Simulation summary

| formula | symmetry | measured | theory | result |
|---|---|---|---|---|
| yttrium tetraboride | P4/mbm, #127 | a = 7.11, c = 4.019 Å (tetragonal) | HSE06+D3 | cell length a 7.015 Å; lattice parameter c 3.967 Å |
| disodium trititanate | P21/m, #11 | - | vdW-DF3-opt2 | cell length a 8.555 Å; unit-cell parameter b 3.792 Å; lattice parameter c 9.137 Å; β angle 101.79 degrees |
| NaBO2 | R-3c | a = 11.93, c = 6.46 Å | r2SCAN+rVV10 | cell length a 11.830 Å; lattice parameter c 6.255 Å |
| c-boron nitride | - | a = 3.615 Å (zincblende, 298 K) | r2SCAN-L | cell length a 3.619 Å |